With RPBE on r2SCAN geometries, we obtain for Vac_{Nb}[0] in niobium disilicide [#180] (remark: not checked against measurements) a formation energy (against bulk Nb) of 3.58 eV. Calculations on the V_O+H complex in a-InHfO with In:Hf = 5:1 (site average, E_F at the conduction-band edge, referenced to ½O2 and ½H2) with HSE06 (relaxed in HSE06) (remark: a learned potential made the glass; not checked against measurements; some of its traps are shallow in r2SCAN, and may ionise in a larger cell) yield a formation energy (charge -1) of 4.36 eV. Calculations on CHOH on Al-terminated Ni2Al3(10-11) with RPBE//rev-vdW-DF2 (remark: the same calculation in rev-vdW-DF2 missed its lab check) yield a formation energy (against CH4(g), H2O(g) and H2(g)) of 1.61 eV. With HSE06, we obtain for O-vacancy defect near the interface of an amorphous La2O3 film on amorphous HfO2 (in a-La2O3 4.9 Å from interface 1, at a site bound to 4 La, Fermi energy at the a-La2O3 valence-band edge, against the isolated O2 molecule) (remark: one site in one model; the defect moves or rebonds away from this site; not converged with the cell's size; a lower structure may be missing; not checked against measurements) a formation energy (charge +2) of -1.73 eV. Calculations on V_Ga near the HfO2/GaAs(110) interface (7.1 Å into the GaAs from interface 2, the lower (110) face of GaAs against HfO2, at a site bonded to 4 As, Fermi level at the VBM of GaAs, against α-Ga) with HISS (remark: one site in one model; the defect moves or rebonds away from this site; a hybrid's energy for a metal is a doubtful reference; not checked against measurements) yield a formation energy (charge +3) of 3.13 eV, a formation energy (charge +2) of 3.66 eV, a formation energy (charge +1) of 3.67 eV and a formation energy (charge 0) of 4.75 eV. With HISS, we obtain for interstitial H near the interface of HfO2 on GaN(0001) (1.1 Å into the amorphous HfO2 from interface 1, the Ga face, (0001), of GaN against HfO2, bonded to 1 O at charge +1, bonded to 1 Ga + 1 Hf at charge -1, Fermi level at the VBM of GaN, against H2 molecules) (remark: one site in one model; its depth differs with its charge; not checked against measurements) a formation energy (charge -1) of 4.47 eV. Calculations on Rh(CH2CHCH2)(CH2CHCH) on the (100) surface of rhodium with RPBE//rev-vdW-DF2 (remark: the same calculation in rev-vdW-DF2 missed its lab check) yield a formation energy (against Rh(s), CH4(g) and H2(g)) of 6.70 eV. With HISS, we obtain for indium on the hafnium site near the interface of a-HfO2 on a-In3GaZn2O8 (2.1 Å from interface 2 into the amorphous HfO2 layer, 7 O neighbours, Fermi level at the valence-band maximum of amorphous In3GaZn2O8, elemental references tetragonal In and hcp Hf) (remark: one site in one model; a hybrid's energy for a metal is a doubtful reference; not checked against measurements) a formation energy (charge +1) of 6.31 eV, a formation energy (charge 0) of 8.58 eV and a formation energy (charge -1) of 9.64 eV. With r2SCAN+rVV10//rev-vdW-DF2, we obtain for OH adsorbed on CH3C-precovered Ir(111) with 5.8 CH3C per nm² (in-plane cell area 1.03 nm²) (remark: the same calculation in rev-vdW-DF2 missed its lab check on clean surfaces) a formation energy (against H2O(g) and H2(g)) of 0.11 eV and a change in adsorption energy from the clean surface (positive if weaker) of 0.02 eV. With r²SCAN, we obtain for interstitial Si near the interface of HfO2/SiO2 on Si(001) (2.6 Å into the amorphous SiO2 from interface 1, the upper (001) face of Si against SiO2, bonded to 2 O at charge +2, bonded to 1 O + 2 Si at charge -2, Fermi level at the VBM of Si, against Si) (remark: one site in one model; its depth differs with its charge; not checked against measurements) a formation energy (charge +2) of 3.18 eV. With HSE06, we obtain for O-vacancy defect near the interface of an amorphous La2O3 film on amorphous SiO2 (in a-La2O3 4.1 Å from interface 1, at a site bound to 4 La, Fermi energy at the a-La2O3 valence-band edge, against the isolated O2 molecule) (remark: one site in one model; a nearby site is lower; a lower state of another sort isn't counted; a lower structure may be missing; not checked against measurements) a formation energy (charge +2) of -1.30 eV. With r²SCAN, we obtain for indium on the hafnium site near the interface of a-HfO2 on a-InGaZnO4 (5.7 Å from interface 1 into the amorphous HfO2 layer, 7 O neighbours, Fermi level at the valence-band maximum of amorphous InGaZnO4, elemental references tetragonal In and hcp Hf) (remark: one site in one model; not checked against measurements) a formation energy (charge -1) of 7.95 eV. Calculations on zinc on the hafnium site near the interface of a-HfO2 on a-InGa3Zn2O8 (depth 2.5 Å in a-HfO2 from interface 2, CN(O) = 6, E_F at the a-InGa3Zn2O8 VBM, chemical potentials from hcp Zn and hcp Hf) with r²SCAN (remark: one site in one model; not converged with the cell's size; not checked against measurements) yield a formation energy (charge -1) of 9.52 eV. Calculations on an O vacancy near the amorphous SiO2/β-Ga2O3(-201) interface (5.8 Å into the amorphous SiO2 from interface 2, at a site bonded to 2 Si, Fermi level at the VBM of β-Ga2O3, against O2 molecules) with HSE06 (remark: one site in one model; not converged with the cell's size; not checked against measurements) yield a formation energy (charge +2) of 0.55 eV and a formation energy (charge +1) of 4.09 eV. Calculations on interstitial F in amorphous In-Ga-Zn-O with an In:Ga:Zn atomic ratio of 3:1:2 (site where it relaxes to a fluoride ion in the -1 charge state, d(F–In) = 2.27, 2.28, 2.44 Å, E_F = E_C, μ_F = ½E(F2)) with HSE06 (relaxed in HSE06) (remark: a learned potential made the glass; not checked against measurements; one site in one model; includes a lasting rearrangement of the glass) yield a formation energy (charge -1) of -2.86 eV. With RPBE//rev-vdW-DF2, we obtain for single H atom on the (110) facet of CoAl terminated by both Al and Co, precovered with 6.6 H per square nanometre (in-plane cell area 0.91 nm²) (remark: the same calculation in rev-vdW-DF2 missed its lab check on clean surfaces) a formation energy (against H2(g)) of -0.48 eV and a change in adsorption energy from the clean surface (positive if weaker) of 0.12 eV. Calculations on CHC(C)CC adsorbed on Al/Ru-terminated RuAl(110) with optB88-vdW//rev-vdW-DF2 (remark: the same calculation in rev-vdW-DF2 missed its lab check) yield a formation energy (against CH4(g) and H2(g)) of 7.76 eV. With optB88-vdW//rev-vdW-DF2, we obtain for AlH(CH3)2I on Al/Cu-terminated θ-CuAl2(101) (remark: the same calculation in rev-vdW-DF2 missed its lab check; a bond is so stretched that an adsorbate may be little more than its pieces; some starts fell apart, so it may be short-lived) a formation energy (against Al(s), CH4(g), HI(g) and H2(g)) of -1.50 eV. Calculations on interstitial C near the interface of nitrided SiO2 on the polar faces of 4H-SiC (1.8 Å into the amorphous SiO2 from interface 1, the Si face, (0001), of 4H-SiC against nitrided SiO2, bonded to 1 C + 1 H at charge +2, bonded to 1 C + 2 Si at charge -2, Fermi level at the VBM of 4H-SiC, against graphite) with HISS (remark: one site in one model; not converged with the cell's size; not checked against measurements) yield a formation energy (charge -2) of 7.63 eV. Calculations on AlH2(N(CH3)3) adsorbed on Al/Cu-terminated η2-CuAl(001) (axes b < c < a) with optB88-vdW//rev-vdW-DF2 (remark: the same calculation in rev-vdW-DF2 missed its lab check) yield a formation energy (against Al(s), CH4(g), NH3(g) and H2(g)) of 0.68 eV. Calculations on a neutral Rh vacancy in RhSi [Pnma] with r²SCAN (remark: not checked against measurements) yield a formation energy (against bulk Rh) of 2.96 eV. Calculations on AlCl4 on Al-terminated NiAl(100) with rev-vdW-DF2 (remark: this method missed its lab check; some starts fell apart, so it may be short-lived) yield a formation energy (against Al(s), HCl(g) and H2(g)) of -7.38 eV. With rev-vdW-DF2, we obtain for OH adsorbed on CO-precovered Mo(110) with 7.1 CO per nm² (in-plane cell area 1.12 nm²) (remark: this method missed its lab check on clean surfaces) a formation energy (against H2O(g) and H2(g)) of -1.44 eV and a change in adsorption energy from the clean surface (positive if weaker) of -0.03 eV. Calculations on AlH(CH3) on Al/Sc-terminated Al3Sc(111) with 5.2 preadsorbed I atoms/nm² (in-plane cell area 1.16 nm²) with rev-vdW-DF2 (remark: this method missed its lab check on clean surfaces) yield a formation energy (against Al(s) and CH4(g)) of 0.01 eV. With optB88-vdW//rev-vdW-DF2, we obtain for SiH3 on Ru/Si-terminated RuSi(110) (CsCl type) with 7.2 Cl/nm² precoverage (in-plane cell area 0.97 nm²) (remark: the same calculation in rev-vdW-DF2 missed its lab check on clean surfaces) a formation energy (against SiH4(g) and H2(g)) of -0.81 eV and a change in adsorption energy from the clean surface (positive if weaker) of 0.39 eV. With rev-vdW-DF2, we obtain for adsorbed SiBr2CH3 on the Mo–Si-terminated t-MoSi2(110) surface (t = tetragonal) (remark: this method missed its lab check) a formation energy (against CH4(g), SiH4(g), HBr(g) and H2(g)) of -3.39 eV. Calculations on an O vacancy close to the o-HfO2(100)/a-SiO2 heterointerface (2.1 Å into the amorphous SiO2 from interface 2, at a site bonded to 2 Si, Fermi level at the VBM of orthorhombic HfO2, against O2 molecules) with HSE06 (remark: one site in one model; not checked against measurements) yield a formation energy (charge +1) of 4.56 eV and a formation energy (charge 0) of 5.13 eV. With RPBE//rev-vdW-DF2, we obtain for Hf(MeCp) adsorbed on Hf/N-terminated HfN(100) (remark: the same calculation in rev-vdW-DF2 missed its lab check) a formation energy (against Hf(s), CH4(g) and H2(g)) of 7.04 eV. Calculations on SiH2I adsorbed on Si-terminated tetragonal WSi2(112) precovered with 14.5 F per nm² (1.24 nm² cell) with RPBE//rev-vdW-DF2 (remark: the same calculation in rev-vdW-DF2 missed its lab check on clean surfaces; the surface itself rearranges; the layer rearranges into a lower form than its reference; the layer has a lower arrangement that the search missed; may include a further rebuilding of the surface) yield a formation energy (against SiH4(g), HI(g) and H2(g)) of 0.52 eV. With HSE06, we obtain for Zn on Si's site near the interface of amorphous SiO2 on amorphous InGaZnO4 (1.1 Å into the amorphous SiO2 from interface 1, at a site bonded to 4 O, Fermi level at the VBM of amorphous InGaZnO4, against hcp Zn and Si) (remark: one site in one model; not converged with the cell's size; a hybrid's energy for a metal is a doubtful reference; not checked against measurements) a formation energy (charge +2) of 6.90 eV and a formation energy (charge +1) of 6.96 eV. With HISS, we obtain for N on O's site in amorphous Ga-Zn oxide (Ga:Zn = 1:1) (at an O site originally bonded to Ga at 1.85 Å, Ga at 1.89 Å, Zn at 1.97 Å, Fermi level at the conduction band minimum, against ½N2 and ½O2) (remark: a learned potential made the glass; not checked against measurements, and a related check on crystals missed; one site in one model) a formation energy (charge +1) of 6.93 eV. With rev-vdW-DF2, we obtain for SiCl2N(CH3)2* on Si/Ti-terminated Ti5Si3(0001) (remark: this method missed its lab check; the program warned about an electronic state) a formation energy (against CH4(g), NH3(g), SiH4(g), HCl(g) and H2(g)) of -3.37 eV.